Within r2SCAN+rVV10, a bilayer of GaSe-type Ga2SSe (S-Ga-Ga-Se from the bottom) with its upper layer shifted 5/12 of the cell's long diagonal from AbbA AbbA stacking (sites lettered from the bottom, anions in capitals, AbbA BccB is at 1/3) (remark: not checked against measurements) is found to have a relative energy with respect to AbbA BccB stacking of 7.94 meV per unit cell, a vertical distance between the nearest atomic planes of adjacent layers of 3.303 Å and an electrostatic potential step Δφ across the slab (vacuum above minus below) of 420.3 mV.